Benchmark for Chevrel-phase UMo6S8

### Lattice constant a
| source | value | notes |
|---|---|---|
| PBEsol | 8.873 Å | calculated |
| lab | 9.05 Å | rhombohedral, hexagonal axes |

### Lattice constant c
| source | value | notes |
|---|---|---|
| PBEsol | 11.32 Å | calculated |
| lab | 11.32 Å | rhombohedral, hexagonal axes |